First-principles data

| compound | symmetry | case | method | remark | result |
|---|---|---|---|---|---|
| Ta7Cr | R-3m | - | hybrid DFT (HSE06) | - | DOS near E$_F$ (about ±0.4 eV) 1.002 states/eV per atom |
| ScHfZn$_2$ | Fm$\bar{3}$m | (110) slab, 4.6 Å film | HISS | doubtful: it includes the strain energy of another functional's geometry | specific surface energy 1.51 J m⁻² |